First-principles data

We ran transition-state theory on PBE0-D3(BJ) on the gas-phase reaction Si(OEt)4 + H2O → Si(OH)(OEt)3 + EtOH (remark: not checked against measurements; the barrier from the reactants' complex may be much higher) and found that its log10 of the rate per molecule in s⁻¹ under 100 Pa of the co-reactant (200 °C) is -7.7, its log10 of the rate per molecule in s⁻¹ under 100 Pa of the co-reactant (300 °C) is -6.0 and its log10 of the rate per molecule in s⁻¹ under 100 Pa of the co-reactant (400 °C) is -4.8. We ran transition-state theory on CCSD(T)//PBE0-D3(BJ) on the gas-phase reaction SiHCl3 + H2O → SiHCl2(OH) + HCl (remark: not checked against measurements; the barrier from the reactants' complex may be much higher) and found that its log10 of the rate per molecule in s⁻¹ under 100 Pa of the co-reactant (200 °C) is -6.4, its log10 of the rate per molecule in s⁻¹ under 100 Pa of the co-reactant (300 °C) is -4.8 and its log10 of the rate per molecule in s⁻¹ under 100 Pa of the co-reactant (400 °C) is -3.7. When the gas-phase reaction Ti(C5Me5)(OMe)3 + H2O → Ti(C5Me5)(OH)(OMe)2 + MeOH is calculated with transition-state theory on ωB97M-V//PBE0-D3(BJ) (remark: not checked against measurements; the barrier from the reactants' complex may be much higher), the log10 of the rate per molecule in s⁻¹ under 100 Pa of the co-reactant (200 °C) is -0.9, the log10 of the rate per molecule in s⁻¹ under 100 Pa of the co-reactant (300 °C) is -0.4 and the log10 of the rate per molecule in s⁻¹ under 100 Pa of the co-reactant (400 °C) is -0.1. When the gas-phase reaction BH3 + H2O → BH2(OH) + H2 is calculated with transition-state theory on r²SCAN-D4//PBE0-D3(BJ) (remark: not checked against measurements; the barrier from the reactants' complex may be much higher), the log10 of the rate per molecule in s⁻¹ under 100 Pa of the co-reactant (200 °C) is 1.7, the log10 of the rate per molecule in s⁻¹ under 100 Pa of the co-reactant (300 °C) is 2.0 and the log10 of the rate per molecule in s⁻¹ under 100 Pa of the co-reactant (400 °C) is 2.2. When the gas-phase reaction TiCp2Cl2 + H2O → TiCpCl2(OH) + CpH is calculated with transition-state theory on ωB97M(2)//PBE0-D3(BJ) (remark: not checked against measurements; the barrier from the reactants' complex may be much higher), the log10 of the rate per molecule in s⁻¹ under 100 Pa of the co-reactant (200 °C) is -10.2, the log10 of the rate per molecule in s⁻¹ under 100 Pa of the co-reactant (300 °C) is -7.9 and the log10 of the rate per molecule in s⁻¹ under 100 Pa of the co-reactant (400 °C) is -6.3. When the gas-phase reaction Ir(Me-amd)(cod) + NH3 → Ir(NH2)(cod) + HMe-amd (Me-amd: N,N'-dimethylacetamidinato, cod: 1,5-cyclooctadiene) is calculated with transition-state theory on ωB97M(2)//PBE0-D3(BJ) (remark: not checked against measurements; the saddle lies below the separated products; a species has a lower, rearranged form; the reactants first form a complex; the barrier from the reactants' complex may be much higher), the log10 of the rate per molecule in s⁻¹ under 100 Pa of the co-reactant (200 °C) is -9.3, the log10 of the rate per molecule in s⁻¹ under 100 Pa of the co-reactant (300 °C) is -6.0 and the log10 of the rate per molecule in s⁻¹ under 100 Pa of the co-reactant (400 °C) is -3.7. When the gas-phase reaction Si(OH)(OtBu)3 + H2O → Si(OH)2(OtBu)2 + tBuOH is calculated with transition-state theory on PBE0-D3(BJ) (remark: not checked against measurements; the barrier from the reactants' complex may be much higher), the log10 of the rate per molecule in s⁻¹ under 100 Pa of the co-reactant (200 °C) is -10.4, the log10 of the rate per molecule in s⁻¹ under 100 Pa of the co-reactant (300 °C) is -8.3 and the log10 of the rate per molecule in s⁻¹ under 100 Pa of the co-reactant (400 °C) is -6.9. We ran transition-state theory on PBE0-D3(BJ)//ωB97M-V on the gas-phase reaction ZnBr2 + H2O → ZnBr(OH) + HBr (remark: not checked against measurements; the saddle lies below the separated products; the barrier from the reactants' complex may be much higher) and found that its log10 of the rate per molecule in s⁻¹ under 100 Pa of the co-reactant (200 °C) is -4.2, its log10 of the rate per molecule in s⁻¹ under 100 Pa of the co-reactant (300 °C) is -2.3 and its log10 of the rate per molecule in s⁻¹ under 100 Pa of the co-reactant (400 °C) is -1.3. We ran transition-state theory on ωB97M-V on the gas-phase reaction BiBr3 + H2O → BiBr2(OH) + HBr (remark: not checked against measurements; the saddle lies below the separated products; the barrier from the reactants' complex may be much higher) and found that its log10 of the rate per molecule in s⁻¹ under 100 Pa of the co-reactant (200 °C) is -3.3, its log10 of the rate per molecule in s⁻¹ under 100 Pa of the co-reactant (300 °C) is -2.2 and its log10 of the rate per molecule in s⁻¹ under 100 Pa of the co-reactant (400 °C) is -1.4. When the gas-phase reaction InMe2Cl + HF → InMeFCl + CH4 is calculated with transition-state theory on r²SCAN-D4//PBE0-D3(BJ) (remark: not checked against measurements; the barrier from the reactants' complex may be much higher), the log10 of the rate per molecule in s⁻¹ under 100 Pa of the co-reactant (200 °C) is 2.2, the log10 of the rate per molecule in s⁻¹ under 100 Pa of the co-reactant (300 °C) is 2.4 and the log10 of the rate per molecule in s⁻¹ under 100 Pa of the co-reactant (400 °C) is 2.5. We ran transition-state theory on PBE0-D3(BJ) on the gas-phase reaction Si2Cl6 + H2O → Si(SiCl3)Cl2(OH) + HCl (remark: not checked against measurements; the barrier from the reactants' complex may be much higher) and found that its log10 of the rate per molecule in s⁻¹ under 100 Pa of the co-reactant (200 °C) is -4.1, its log10 of the rate per molecule in s⁻¹ under 100 Pa of the co-reactant (300 °C) is -2.9 and its log10 of the rate per molecule in s⁻¹ under 100 Pa of the co-reactant (400 °C) is -2.1. When the gas-phase reaction Y(MeCp)3 + H2O → Y(MeCp)2(OH) + MeCpH is calculated with transition-state theory on ωB97M(2)//PBE0-D3(BJ) (remark: not checked against measurements; the saddle lies below the separated products; the barrier from the reactants' complex may be much higher), the log10 of the rate per molecule in s⁻¹ under 100 Pa of the co-reactant (200 °C) is 1.2, the log10 of the rate per molecule in s⁻¹ under 100 Pa of the co-reactant (300 °C) is 1.5 and the log10 of the rate per molecule in s⁻¹ under 100 Pa of the co-reactant (400 °C) is 1.7. We ran transition-state theory on ωB97M(2)//PBE0-D3(BJ) on the gas-phase reaction B(OMe)3 + H2S → B(OMe)2(SH) + MeOH (remark: not checked against measurements; the barrier from the reactants' complex may be much higher) and found that its log10 of the rate per molecule in s⁻¹ under 100 Pa of the co-reactant (200 °C) is -11.2, its log10 of the rate per molecule in s⁻¹ under 100 Pa of the co-reactant (300 °C) is -8.8 and its log10 of the rate per molecule in s⁻¹ under 100 Pa of the co-reactant (400 °C) is -7.0. When the gas-phase reaction Si(OiPr)4 + NH3 → Si(NH2)(OiPr)3 + iPrOH is calculated with transition-state theory on ωB97M-V//PBE0-D3(BJ) (remark: not checked against measurements; the barrier from the reactants' complex may be much higher), the log10 of the rate per molecule in s⁻¹ under 100 Pa of the co-reactant (200 °C) is -12.0, the log10 of the rate per molecule in s⁻¹ under 100 Pa of the co-reactant (300 °C) is -9.6 and the log10 of the rate per molecule in s⁻¹ under 100 Pa of the co-reactant (400 °C) is -7.8. We ran transition-state theory on ωB97M(2)//PBE0-D3(BJ) on the gas-phase reaction RhCp(C2H4)2 + NH3 → Rh(NH2)(C2H4)2 + CpH (remark: not checked against measurements; the saddle lies below the separated products; the barrier from the reactants' complex may be much higher) and found that its log10 of the rate per molecule in s⁻¹ under 100 Pa of the co-reactant (200 °C) is -18.1, its log10 of the rate per molecule in s⁻¹ under 100 Pa of the co-reactant (300 °C) is -14.6 and its log10 of the rate per molecule in s⁻¹ under 100 Pa of the co-reactant (400 °C) is -12.1. When the gas-phase reaction LaI3 + H2O → LaI2(OH) + HI is calculated with transition-state theory on ωB97M-V//PBE0-D3(BJ) (remark: not checked against measurements; the saddle lies below the separated products; the reactants first form a complex; the barrier from the reactants' complex may be much higher), the log10 of the rate per molecule in s⁻¹ under 100 Pa of the co-reactant (200 °C) is 5.0, the log10 of the rate per molecule in s⁻¹ under 100 Pa of the co-reactant (300 °C) is 4.8 and the log10 of the rate per molecule in s⁻¹ under 100 Pa of the co-reactant (400 °C) is 4.7.